| Formula | Symmetry | Case | Method | Result |
|---|---|---|---|---|
| RhIrCu4 | P4/mmm, no. 123 | - | r²SCAN | ρλ along the c-axis 16.27 10⁻¹⁶ Ω m² |
| La2Rh3Au | R-3m, no. 166 | - | r²SCAN | ρλ along the c-axis 15.32 10⁻¹⁶ Ω m² |
| Pt3Cd2 | P-3m1 | - | r²SCAN | ρλ along the c-axis 15.87 10⁻¹⁶ Ω m² |
| epsilon-Ti2N | P42/mnm | - | r²SCAN | ρλ along the c-axis 7.397 10⁻¹⁶ Ω m² |
| HfMgB4 | P6/mmm, no. 191 | 1/1 superlattice | r²SCAN | ρλ along the c-axis 15.37 10⁻¹⁶ Ω m² |
| Y5Ag | P4/mmm | - | PBEsol | ρλ along the c-axis 33.74 10⁻¹⁶ Ω m²; Poisson's ratio (Voigt–Reuss–Hill average) 0.274; polycrystalline P-wave velocity 3.886 km s⁻¹; aggregate shear-wave velocity V_S 2.168 km s⁻¹; θ_D from the mean sound velocity 235.6 K |
| Hf3C2N | I4/mmm, no. 139 | - | r²SCAN | ρλ along the c-axis 14.36 10⁻¹⁶ Ω m² |
| BaCuSi | P63/mmc, no. 194 | - | r²SCAN | ρλ along the c-axis 41.61 10⁻¹⁶ Ω m² |
| MgYCu2Si2 | P-3m1, no. 164 | - | r²SCAN | ρλ along the c-axis 11.95 10⁻¹⁶ Ω m² |
| Al2AuZn3 | R-3m, no. 166 | with the lattice vectors of Mg2AuZn3 | r²SCAN | ρλ along the c-axis 6.668 10⁻¹⁶ Ω m² |
| Pt2CuAl2 | P3m1, no. 156 | with the lattice vectors of Ni2CuAl2 | r²SCAN | ρλ along the c-axis 15.12 10⁻¹⁶ Ω m² |
| CaPtAs | P-6m2, no. 187 | - | PBEsol | ρλ along the c-axis 20.88 10⁻¹⁶ Ω m² |
| Pt4SiP | R-3m, no. 166 | - | r²SCAN | ρλ along the c-axis 8.267 10⁻¹⁶ Ω m² |
| TaWGeSi3 | P4mm, no. 99 | - | r²SCAN | ρλ along the c-axis 59.70 10⁻¹⁶ Ω m² |
| Sr2Y | R-3m, no. 166 | - | r²SCAN | ρλ along the c-axis 14.44 10⁻¹⁶ Ω m² |
| NbPtGe | P63mc | - | r²SCAN | ρλ along the c-axis 11.96 10⁻¹⁶ Ω m² |
| La2RhPd | P4/mmm, no. 123 | - | r²SCAN | ρλ along the c-axis 16.62 10⁻¹⁶ Ω m² |
| PdNiGe | P4/nmm, no. 129 | uniaxial strain ∥ [001]: +1%, transverse dimensions constant | r²SCAN | ρλ along the c-axis 31.88 10⁻¹⁶ Ω m²; E_strained − E_unstrained 1.269 meV/atom; uniaxial normal stress (compression negative) 2.929 GPa |
| BaZn2SiSn | I4mm, no. 107 | - | r²SCAN | ρλ along the c-axis 42.87 10⁻¹⁶ Ω m² |
| SrCuIn2Ge | I4mm, no. 107 | with the lattice vectors of SrAuIn2Ge | r²SCAN | ρλ along the c-axis 67.98 10⁻¹⁶ Ω m² |
| TiTaWRu3 | P3m1, no. 156 | - | PBEsol | ρλ along the c-axis 8.327 10⁻¹⁶ Ω m² |
| TiZn2 | P-3m1, no. 164 | - | PBEsol | ρλ along the c-axis 24.01 10⁻¹⁶ Ω m² |
| Ca3AgSn2 | P4/mmm, no. 123 | - | PBEsol | ρλ along the c-axis 31.90 10⁻¹⁶ Ω m² |
| Y3RuNi2 | P4/mmm, no. 123 | - | r²SCAN | ρλ along the c-axis 9.881 10⁻¹⁶ Ω m² |